Simulation summary

| compound | system | functional | remark | Arrhenius parameter E$_a$ for the rate constant from the adsorbed state at 400 °C [eV] | log10 k$_{fwd}$ (k$_{fwd}$ in s⁻¹, adsorbed reactant) at 400 °C | log10 of the forward turnover frequency in s⁻¹ at 400 °C, neglecting the reverse reaction |
|---|---|---|---|---|---|---|
| bare W(110) | reaction MoF6 → MoF5* + F* at a full inhibitor layer of acetic acid (bound by AcOH → C2H3O2* + ½ H2; 7.4 per nm²), less one molecule per cell,, 1.48 nm² cell, gas at 10 Pa | transition-state theory on optB88-vdW//r2SCAN+rVV10 | not checked against measurements; each molecule is taken to wait as the bound ion; the adsorbed precursor is ionized, so this holds only at about one per cell; with estimated vibrations | 1.31 | 2.2 | 2.1 |